[PBEsol+D3(BJ)] (100)-oriented Rb₂GeClBr₃ surface in Immm, No. 71, film thickness 10.3 Å: computed energy gap = 1.48 eV
[DFT (PBEsol)] CdHg6SeS6 in Imm2: bulk modulus B0 = 59 GPa
[PBEsol+D3(BJ)] ordered In₀.₆Al₀.₄P₀.₆Sb₀.₄ in Cm, No. 8: CBM effective mass = 0.06 m0
[DFT (PBEsol)] Na₂NiO₂ in Immm, No. 71, Al dopant on a Ni site (Al_Ni), with 14.3% aluminum and -0.5% equibiaxial strain parallel to (100) in the ordered crystal's frame: total spin magnetic moment of the cell = 1 μB, maximum site-projected spin moment = 0.316 μB
[DFT-LDA] Ti4CdAg in Pmmn: computed energy gap = 0.00 eV
[rVV10] ordered PtSe₁.₅Te₀.₅ in C2/m, No. 12, In dopant on a Pt site (In_Pt) (next to 5 Se and 1 Te), substitution level 1/12: substitutional energy = -0.08 eV
[r2SCAN meta-GGA] Ga₃SeS₂ in Cm, No. 8: computed direct gap Eg,dir = 1.779 eV
[r2SCAN meta-GGA] K₂NaSbO₄ in I-4, No. 82, neutral K-site vacancy (V_K) (site 2 of 2), 32 atoms per supercell: mean radial displacement of the defect's first coordination shell (positive outward) = 0.121 Å, maximum displacement of a host atom from its unrelaxed position = 0.470 Å
[DFT (PBEsol)] Ga₂GeSe in I-42d, No. 122: crystallographic density Dx = 5.062 g/cm^3, mean nearest-neighbour (NN) spacing = 2.463 Å, cell parameter a = 5.738 Å, c-axis lattice parameter = 11.60 Å, mean nearest-neighbour (NN) distance of selenium for a coordination number of 4 = 2.560 Å
[r2SCAN meta-GGA] YSc2Hf3C5N in P1: cell volume per atom = 13.0 A^3/atom
[PET-OMAD-S (machine-learned potential)] AlSnS2 in R-3m, neutral Al vacancy, 28-atom cell, from the pure elements: energy of formation = 3.28 eV
[rMS-RPBEl] (101)-oriented CaLaCo₄P₄ surface in P4/mmm, No. 123, film thickness 14.2 Å: magnetization M = 0.14 μB per atom
[SevenNet-0 (machine-learned potential)] Sc₆Al₂O in Fm-3m, No. 225: shear modulus (VRH average) = 36.76 GPa, VRH Young's modulus = 98.26 GPa, elastic stiffness constant C11 = 128.2 GPa, elastic stiffness constant C12 = 86.31 GPa, elastic stiffness constant C44 = 53.55 GPa, frequency of the highest optical mode at Γ in the computed cell = 359.4 1/cm
[HSE06 hybrid DFT] BaSrBiAt in R3m, No. 160, neutral Ba on the Sr site (Ba_Sr), 28 atoms per supercell: mean radial displacement of the defect's first coordination shell (positive outward) = 0.072 Å, maximum displacement of a host atom from its unrelaxed position = 0.119 Å
[PET-OMat-S (machine-learned potential)] MoFeGa in P-62m, No. 189, neutral Mo-site vacancy (V_Mo), 27-atom simulation cell, with respect to the elemental phases: energy of formation = 1.40 eV
[PET-MAD-S 1.6 (machine-learned potential)] ordered HgS₀.₇₅Se₀.₂₅ in Pm, No. 6: cell volume per atom = 27.0 A^3/atom
[CAM-B3LYP] Ti₂Fe₂IrRhAl₂ in P-4m2, No. 115, neutral Ti on the Rh site (Ti_Rh), 32 atoms per supercell: total spin magnetic moment of the cell = 1 μB, maximum site-projected spin moment = 0.810 μB
[r2SCAN meta-GGA] Sc₅TiRu₆ in Cmmm, No. 65: density of electronic states g(E) within roughly 0.4 eV on either side of the Fermi level = 0.764 states/eV per atom
[MACE-MPA-0 (machine-learned potential)] ordered BaGeAs₁.₅P₀.₅ in C2, No. 5: cell volume per atom = 28.4 A^3/atom
[r2SCAN meta-GGA] SnGe₂ in I4₁/amd, No. 141, As dopant on a Sn site (As_Sn), substitution level 1/10: cell parameter a = 4.221 Å, c-axis lattice parameter = 17.96 Å, mean dopant-site bond length (CN = 4) = 2.535 Å, change in average atomic volume = -0.544 %
[HSE06 hybrid DFT] CaCu₆As₂ in P4/mmm, No. 123, neutral As on the Cu site (As_Cu) (12-fold site), 36 atoms per supercell: density of electronic states g(E) within roughly 0.4 eV on either side of the Fermi level = 0.212 states/eV per atom
[r2SCAN meta-GGA] AgSbF4 in P4/mmm: cell parameter a = 3.860 Å, c-axis lattice parameter = 5.835 Å, crystallographic density Dx = 5.837 g/cm^3, mean nearest-neighbour (NN) spacing = 2.354 Å, mean nearest-neighbour (NN) distance of antimony for a coordination number of 8 = 2.319 Å
[HSE12s] Ag₂In in Pnma, No. 62, neutral C in an interstitial position (Cᵢ), 24 atoms per supercell: density of electronic states g(E) within roughly 0.4 eV on either side of the Fermi level = 0.237 states/eV per atom
[r2SCAN meta-GGA] ordered CuIn₀.₅Ga₀.₅Te₂ in I-42m, No. 121, Zn dopant on a Ga site (Zn_Ga), substitution level 1/4: substitutional energy = 0.02 eV
[PBEsol+SOC] Ba2CoN2, (001) film, about 13 Å thick (on the ordered crystal's own axes): density of electronic states g(E) within roughly 0.2 eV on either side of the Fermi level = 0.543 states/eV per atom, maximum site-projected spin moment = 0.795 μB, magnitude of the largest atomic orbital magnetic moment = 0.005 μB
[MACE-MPA-0 (machine-learned potential)] ordered Ta₀.₅Nb₀.₅WS₄ in P3m1, No. 156, neutral Li in an interstitial position (Liᵢ), 36-atom simulation cell, with respect to the elemental phases (remark: doubtful: it includes the strain energy of another functional's geometry): energy of formation = -1.48 eV
[MGGAC] Rb₂O in R-3m, No. 166: computed direct gap Eg,dir = 1.039 eV
[DFT (PBEsol)] Sn₃Ge₃Si in Cm, No. 8, neutral Ge on the Si site (Ge_Si) (site 1 of 2), 42 atoms per supercell: density of electronic states g(E) within roughly 0.4 eV on either side of the Fermi level = 0.116 states/eV per atom
[r²SCAN+D4] (010)-oriented RbSbF₃Br surface in P-1, No. 2, film thickness 6.8 Å: computed direct gap Eg,dir = 4.425 eV
[HSE06 hybrid DFT] (001)-oriented VPtB surface in Cmcm, No. 63, film thickness 10.2 Å: electron work function = 4.56 eV
[MS-PBEl] SnSe2 in R-3m, sheet, 5 layers: ionization potential (IP) = 6.05 eV
[r²SCAN+SOC] ordered Ga₀.₅Al₁.₅BAs₃ in P3m1, No. 156, Se dopant on an As site (Se_As) (site 3 of 6), substitution level 1/24 (remark: doubtful): substitutional energy = 0.25 eV